| formula | symmetry | method | E_form [eV per atom] |
|---|---|---|---|
| tungsten triboride (WB3) | P63/mmc | r²SCAN | -0.30 |
| La2NiSn6 | Fm-3m | r²SCAN | -0.43 |